First-principles data

compound, symmetry, functional, remark, magnetic moment [Bohr magnetons per atom]
PtAu2MoO6, P2/c, DFT (r2SCAN), -, 0.00
Lu2SnO4, "P212121, #19", r²SCAN+rVV10, -, 0.00
CeTiGe2, P21/m, DFT (r2SCAN), the magnetic order is undecided, 0.00
Er2TiS5, "P21/m, #11", r²SCAN+rVV10, 4f moments left out, 0.00